{"formula": "α-cristobalite SiO2(101) with 4.9 single silanols per nm²", "case": "band of the O-H stretch of weakly hydrogen-bonded OH bonded to Ga and Si (one mode per cell) at the reacting site after the step O-SiMe3* + GaMe3 → O-GaMe2* + SiMe4 (earlier: SiMe3(NMe2) binds at O-H and loses NMe2 as HNMe2), 1.6 nm² cell", "xc": "rev-vdW-DF2", "remark": "the product may have lower forms", "mean length of the stretching bonds [Å]": 0.987}